Ir₆In₅B₂ (P-62m, #189) by r²SCAN → interband ε_2 at 3 eV 9.5, interband ε_2 at 5 eV 12
W₃Rh₅ (Amm2, #38) by r²SCAN → interband ε_2 at 0.5 eV 114, interband ε_2 at 0.75 eV 73, interband ε_2 at 1 eV 50, interband ε_2 at 1.25 eV 46, interband ε_2 at 1.5 eV 38, interband ε_2 at 2 eV 37
NiRhB (F-43m, #216) by r²SCAN → interband ε_2 at 0.5 eV 28, interband ε_2 at 0.75 eV 22, interband ε_2 at 1 eV 19, interband ε_2 at 1.25 eV 22, interband ε_2 at 1.5 eV 22, interband ε_2 at 2 eV 16
NbPt₁₄Zn (P4/mmm, #123) by r²SCAN → interband ε_2 at 0.5 eV 147, interband ε_2 at 0.75 eV 80, interband ε_2 at 1 eV 53, interband ε_2 at 1.25 eV 44, interband ε_2 at 1.5 eV 55, interband ε_2 at 2 eV 34
La₆Ag₅In (Cmmm, #65) by r²SCAN → interband ε_2 at 3 eV 8.0, interband ε_2 at 5 eV 6.9
Y5GaSe5 (C2/m) by r2SCAN+rVV10 → interband ε_2 at 0.5 eV 18, interband ε_2 at 0.75 eV 14, interband ε_2 at 1 eV 11, interband ε_2 at 1.25 eV 9.2, interband ε_2 at 1.5 eV 6.2, interband ε_2 at 2 eV 4.4
HfTa₆Mo₂ (C2/m, #12) by r²SCAN → interband ε_2 at 3 eV 19, interband ε_2 at 5 eV 15
Ta₂Ni₃Ga (P6₃/mmc, #194) by r²SCAN → interband ε_2 at 3 eV 14, interband ε_2 at 5 eV 8.5